DFT (r2SCAN) predicts that the (100) surface plane of ordered Ga0.8Al0.2P0.8As0.2 (I-4m2, #119) (5.8 Å thick film) has a surface energy of 0.95 J/m². DFT-PBEsol gives Zr2Sc6O (C2/m, #12) a lowest optical phonon at the zone centre (negative if imaginary) of 63.04 cm⁻¹.